Simulation summary

4H-silicon carbide, B_C-Be_Si, 4H polytype, charge 0, spin 1/2, on the hexagonal site of Si and the quasi-cubic site of C, about Cs symmetry, nucleus: C with 1 Be at 1.82 Å and 3 Si at 1.86 to 1.88 Å, 3.19 Å from the atom with the most spin, mean of 2 alike
functional: r2SCAN on HSE06 geometries
remark: this charge is never the stable one; probably depends on the cell's size; in a test radical the isotropic part was over 25% off the all-electron value
A_iso(¹³C): 12.0 MHz
anisotropic ¹³C HFC A_aniso (A∥ = A_iso + 2A_aniso): 7.13 MHz

diamond (carbon), Be_C, charge +1, spin 3/2, about Td symmetry, nucleus: C with 4 C at 1.53 to 1.55 Å, 3.9 Å from the atom with the most spin, mean of 12 alike
functional: r2SCAN on HSE06 geometries
remark: in a test radical the isotropic part was over 25% off the all-electron value
A_iso(¹³C): 4.93 MHz
anisotropic ¹³C HFC A_aniso (A∥ = A_iso + 2A_aniso): 1.68 MHz